Simulation summary

We ran LDA on the (110) surface of TiVCoAl (space group F-43m) (8.4 Å film) and found that its workfunction is 4.56 eV.

When the (100) surface of In3 Mg2 Pd2 (space group C2/m) (slab thickness = 4.6 Å) is calculated with optB88-vdW (remark: doubtful: it includes the strain energy of another functional's geometry), the γ_surf is 1.02 J m⁻².